First-principles data

formula & space group & system & method & remark & result \\
\hline
TiSi2 & Cmcm & rearranged defect that replaces one Ti with B & LAK + defect scattering theory & not checked against measurements; less reliable, as a host atom has left its site & orientationally averaged specific residual resistivity (dilute limit) 73.7 μΩ cm per at.% \\
LiAl (lithium aluminide) & Fd-3m, No. 227 & C_i–V_Li center & RPBE + defect scattering theory & not checked against measurements; only metastable, as the same atoms are lower as a pair; another form has nearly the same energy & specific residual resistivity (dilute limit) 118 μΩ cm per at.% \\
Al3Zr & I4/mmm & interstitial N next to a vacancy of Al, vacancy on the 4d Al site, in a hole beside the vacant site, D023 structure & r²SCAN + defect scattering theory & not checked against measurements & orientationally averaged specific residual resistivity (dilute limit) 36.6 μΩ cm per at.%; specific residual resistivity along the a axis (dilute limit) 28.0 μΩ cm per at.%; dilute-limit defect resistivity per at.% for current along c 54.0 μΩ cm per at.% \\
Cu3Al & Pmmn & interstitial C next to a vacancy of Cu, vacancy on the 2b Cu site, with the a axis shorter than b & RPBE + defect scattering theory & not checked against measurements & orientationally averaged specific residual resistivity (dilute limit) 11.8 μΩ cm per at.% \\
CoSi2 (cobalt disilicide) & Fm-3m, No. 225 & one extra In atom, having taken the site of one Si, which it pushed off & PBEsol + defect scattering theory & not checked against measurements; less reliable, as a host atom has left its site & specific residual resistivity (dilute limit) 17.4 μΩ cm per at.% \\
WAl5 & P6322, No. 182 & rearranged defect originating from C_W & LAK + defect scattering theory & not checked against measurements; only the initial slope, as a whole at.% may add far less; a host atom left its site as it relaxed & orientationally averaged specific residual resistivity (dilute limit) 86.9 μΩ cm per at.% \\
Al3Ta (tantalum trialuminide) & I4/mmm, No. 139 & C_i–V_Al center, vacancy on the 2b Al site, D022 structure & PBEsol + defect scattering theory & not checked against measurements; only the initial slope, as a whole at.% may add far less; spin-orbit coupling would change it & orientationally averaged specific residual resistivity (dilute limit) 34.1 μΩ cm per at.% \\
Mo3Al8 & C2/m, No. 12 & off-center substitutional Cl at the Al site, the 4i Al site whose nearest neighbor is Al at 2.65 Å, cell with β = 101° & RPBE + defect scattering theory & not checked against measurements; only the initial slope, as a whole at.% may add far less; may not be converged with the cell's size & orientationally averaged specific residual resistivity (dilute limit) 13400 μΩ cm per at.% \\
Zr4Al3 & P6/mmm & interstitial O next to a vacancy of Zr, vacancy on the 2e Zr site & PBEsol + defect scattering theory & not checked against measurements & orientationally averaged specific residual resistivity (dilute limit) 40.6 μΩ cm per at.% \\
NiAl (nickel monoaluminide) & Pm-3m, No. 221 & F at a vacancy of Ni near Ni on Al's site & LAK + defect scattering theory & not checked against measurements; another form has nearly the same energy & specific residual resistivity (dilute limit) 15.1 μΩ cm per at.% \\
Al3Sc (scandium trialuminide) & Pm-3m, No. 221 & N_i–V_Sc center & PBEsol + defect scattering theory & not checked against measurements & specific residual resistivity (dilute limit) 24.0 μΩ cm per at.% \\
NiSi (nickel monosilicide) & Pnma, No. 62 & Cl on Si's site near Si on Ni's site & LAK + defect scattering theory & not checked against measurements; another form has nearly the same energy & orientationally averaged specific residual resistivity (dilute limit) 41.5 μΩ cm per at.% \\
Ni2Si (dinickel silicide) & Pnma, No. 62 & C_i–V_Ni center, vacancy on the 4c Ni site whose nearest neighbor is Si at 2.32 Å & r²SCAN + defect scattering theory & not checked against measurements & orientationally averaged specific residual resistivity (dilute limit) 24.6 μΩ cm per at.%; specific residual resistivity along the a axis (dilute limit) 23.9 μΩ cm per at.%; dρ_0,b/dc (c → 0) 23.2 μΩ cm per at.%; dilute-limit defect resistivity per at.% for current along c 26.7 μΩ cm per at.% \\